At the WC level, the (010) surface of Zr2TiN2 [C2/m] (9.2 Å film) shows a density of states N(E) averaged over approximately E_F ± 0.2 eV of 0.539 states/eV per atom.
At the HSE level, the (1 0 0) surface of Cs₂SnBrI₃ [Immm] (14.4 Å film) shows a calculated E_g of 1.79 eV.
At the HISS+SOC level, the (100) surface of KGeNO [Pca21] (11.5 Å film) shows an electron affinity (EA) of 1.58 eV.
At the optB88-vdW level, PbSb2O6 [P-31m] shows an elastic constant C44 of 40.47 GPa, an isotropic Poisson ratio (VRH) of 0.304, a longitudinal sound speed in the polycrystalline material of 4.800 km/s, a speed of sound (shear waves, polycrystal) of 2.545 km/s and a Debye characteristic temperature from elastic data of 340.1 K.
According to GGA-PBEsol, Mn substituting for Ir (next to 12 Ir) in Ir7Ni [Fm-3m] (1 in 28) has a density of states N(E) averaged over approximately E_F ± 0.4 eV of 1.148 states/eV per atom, a degree of spin polarisation around E_F of 1.92 %, a M_tot per cell of 8.946 Bohr magnetons and a maximum local spin moment of 1.679 Bohr magnetons.
At the DFT-LDA level, the (1 0 0) surface of Sr₃AsSb [Pmmn] (7.1 Å film) shows an electron affinity (EA) of 3.41 eV.
According to HSE, the (10-10) surface of Ti₆ZnAs₂ [P-62m] (5.9 Å film) (remark: doubtful: it includes the strain energy of another functional's geometry) has a specific surface energy of 2.15 J m⁻².
According to GGA-PBEsol, a Pt_Ni center in MoNi₂ [P6/mmm] (1 in 24) has a cell parameter a of 4.069 Å, a length of lattice vector c of 2.512 Å, a ⟨d⟩ from the doped site to its 11 NNs of 2.600 Å and a change in average atomic volume of 1.252 %.